Simulation summary

We ran r2SCAN on the disordered A1 (fcc) phase of Au0.917In0.083 and found that its mean Bader charge of Au is -0.08 e and its mean Bader charge of In is 0.92 e.

When an ordered monolayer of the aminosilane C14H16F17NSi (O-H* + R-SiMe2(NMe2) → O-SiMe2R* + HNMe2, R = 1H,1H,2H,2H-perfluorodecyl) on α-quartz SiO2(0001) with 9.7 geminal silanols per nm² (2.44 molecules per nm², 2 per cell) is calculated with BEEF-vdW on rev-vdW-DF2 geometries (remark: not checked against measurements), the reaction energy per molecule (from the uncoated surface and the gas, negative if favourable) is -1.20 eV.

When the gas-phase dissociative ionization e⁻ + 4-MeC6H4NH2 → C7H8N (SMILES Cc1ccc([NH])cc1) + H⁺ + 2 e⁻ (parent molecule: 4-methylaniline) is calculated with r2SCAN-D4//ωB97X-D3(BJ), the thermochemical threshold energy at 0 K is 17.24 eV.

When the ML ZrSe2/ML In2S3 vdW heterostructure (In2S3 in the polar α-In2Se3 phase) ((1×1) on (1×1), polar sheet strained to be commensurate, on flipping its out-of-plane polarisation from away to towards ZrSe2) is calculated with HSE06 on r2SCAN+rVV10 geometries (remark: not checked against measurements), the change in the valence band offset (ZrSe2's edge minus the polar layer's) is -1.717 eV and the change in the mean electrostatic potential at ZrSe2's atoms relative to the polar layer's is 1.683 V.